Calculated properties

crystal  space group  case  functional  remark  result
thermal ALD of CuAl2 on Al-terminated θ-CuAl2(001) from [CuI]3, then Al(N(CH3)2)3, then H2  -  doses: 10 Pa for 2 s then 100 Pa for 10 s then 100 Pa for 10 s, with 5 s purges  a mean-field microkinetic model on RPBE//rev-vdW-DF2 (worse than guessing on published processes)  this model missed its lab check; growth may be false or begin too cold, as the functionals may put it too far downhill; growth from the precursor alone may be false; saturation is unsure, as dense layers rebuild the surface; unlimited, CVD-like growth from an endless supply of gas, off the film's composition, with solid C favoured; the cycles swing, perhaps falsely, and their mean is taken  net growth per cycle (GPC) of Al at 400 °C 1.6 atoms/nm²
fluorinated α-Al2O3(0001), with 15.3 F per nm²  -  reaction Al(dmae)3* → Al vacancy + Al(dmae)3(g) (dmae = 2-dimethylaminoethoxide) at a top Al atom (originally bonded to 3 O and 3 F), 1.37 nm² cell  r2SCAN+rVV10  not checked against measurements; a state may be metastable; crowded by its periodic images  etch product desorption energy 3.37 eV
dissociation of adsorbed Ni(CH2CHCH2)2 into Ni(CH2CHCH2)(CH2CHCH)* and H* on Ni-terminated δ-Ni2Si(100) (lattice parameters b < a < c) bearing 4.8 I atoms per nm²  -  simulation cell of 1.05 nm² in the surface plane  harmonic transition-state theory on r2SCAN+rVV10//rev-vdW-DF2  the same calculation in rev-vdW-DF2 missed its lab check on clean surfaces' barriers; may be too fast, as any rise to the separated fragments isn't counted  log10 of the reactive sticking probability at 300 °C, assuming no blocking by the layer -1.6
monoclinic gallium oxide  -  Ge–Ti complex (Ge_Ga–Ti_Ga), charge +1, spin 1/2, on the Ga site with 4 O at a mean 1.84 Å and the Ga site with 6 O at a mean 2.00 Å, about C1 symmetry, nucleus: Ge with 4 O at 1.75 to 1.77 Å, part of the defect, 3.34 Å from the atom with the most spin  DD-PBE0 on HSE06 geometries  -  nuclear quadrupole coupling constant C_Q of ⁷³Ge 20.4 MHz; net spin within the atom's Voronoi cell 0.003 electrons
wurtzite gallium nitride  No. 186  W interstitial defect, charge +2, spin 1, about Cs symmetry, nucleus: Ga with 4 N at 1.92 to 1.97 Å, 3.29 Å from the atom with the most spin, mean of 2 alike  DFT-HSE06  the sign means little, as η is near 1  e²qQ/h for ⁶⁹Ga 12.8 MHz; quadrupole asymmetry parameter 0.95
wurtzite-type Al0.67Sc0.33N(0001) capacitor with Ti-terminated TiN(111) electrodes at zero bias  -  8 cation planes thick, ordered alloy with zigzag chains of the rarer cation, rock-salt TiN strained to fit the film, abrupt single-domain model, with Sc in place of all the outermost cations at its top interface, at the bottom electrode  LDA on r2SCAN+rVV10 geometries  the same calculation in r2SCAN+rVV10 missed its lab check; the electrode is strained by up to 5.6%; carriers spilled into the film in r2SCAN+rVV10, so barriers and fields reflect a pinned band edge, not the interface; includes any change in the interface's bonding  Δφ_Bn on switching P from pointing toward the electrode to pointing away from it -1.20 eV
pristine W(110)  -  one impact of a neutral 25 eV Ne atom, incident perpendicular to a 0 K slab, targeted 0.1 Å from the uppermost W atom, undeflected path passing 0.10 Å from a top W atom and 1.48 Å from one 2.1 Å below the top  r2SCAN molecular dynamics  one trajectory, not a mean  Ne projectile depth at deepest penetration (from the topmost host atom, positive downward) -1.27 angstrom; projectile–W distance of closest approach 1.30 angstrom; highest recoil energy among the slab's tungsten atoms 7.43 eV
amorphous In-Ga-Zn oxide (In:Ga:Zn = 1:4:1)  -  O atom (bonded to 3 Ga and 1 Zn; 2.91 Å from the defect) at interstitial H (charge -1; as a hydroxyl; nearest metals Ga at 2.3 Å, Ga at 2.5 Å, Ga at 2.5 Å, Ga at 2.9 Å and In at 3.3 Å)  DFT-r2SCAN  not checked against measurements; a learned potential made the glass; metals trap two of the electrons, and in HSE06 such forms are almost never as stable as charge +1; includes a lasting rearrangement of the glass; without the cell's charged background, about 0.2 eV higher per unit of positive charge; with the core hole its sign may differ  initial-state oxygen 1s core-electron binding energy minus its mean value in the film without defects 0.53 eV; initial-state ΔBE(O 1s) vs. the same atom without the defect 0.19 eV
MoCl4 adsorbed on CO-precovered Mo(110) with 10.7 CO per nm²  -  simulation cell of 1.12 nm² in the surface plane  rev-vdW-DF2  this method missed its lab check on clean surfaces; it may split as it lands; a ligand has nearly left the adsorbed molecule  adsorption energy, with more negative values meaning stronger binding -1.24 eV
elementary step *CH2OH → *CHOH + *H on tetragonal-phase MoSi2(110) with mixed Mo/Si termination  -  -  harmonic transition-state theory on optB88-vdW//rev-vdW-DF2  the same calculation in rev-vdW-DF2 missed its lab check on barriers  log10(k_1/s⁻¹), forward step, T = 200 °C 6.0; log10(k_1/s⁻¹), forward step, T = 300 °C 7.4; log10(k_1/s⁻¹), forward step, T = 400 °C 8.4; log10(k_rev/s⁻¹) at 300 °C, per site at unit coverages 8.1
zinc blende boron phosphide  No. 216  Au-on-B substitution  DD-RSH-CAM  spin-orbit coupling matters here, and is left out; less sure for a partly filled d or f shell  (0/+1) defect level above the top of the valence band 0.61 eV; (0/+1) defect level below the bottom of the conduction band 1.34 eV; (-1/0) defect level above the top of the valence band 1.21 eV; (-1/0) defect level below the bottom of the conduction band 0.74 eV
HfO2/SiO2/Si(110)  -  Hf atom (bonded to 5 O at 1.94 to 2.18 Å; 2.2 Å from the defect's centre; 0.4 Å into the amorphous SiO2 from the SiO2/HfO2 interface nearest the channel's upper face) at an O vacancy (charge 0; 1.0 Å into the amorphous SiO2 from the SiO2/HfO2 interface nearest the channel's upper face) in a stack  DFT-HSE06  one small model of the interface  ground-state intrinsic atomic orbital (IAO) charge on the hafnium atom 1.51 e